| crystal | case | method | remark | baseline mean ICOHP per surviving Si–Si back bond, prior to modification, surface Si that goes on to bond 1 added F [eV] | ⟨ICOHP⟩ of intact Si–Si backbonds, after modification, surface Si with 1 added F [eV] |
|---|---|---|---|---|---|
| H-terminated Si(111) (one H per top Si atom) with 7.8 H per nm² replaced by F | 1.15 nm^2 surface supercell | r²SCAN+rVV10 | from a provisional projection | -5.55 | -5.70 |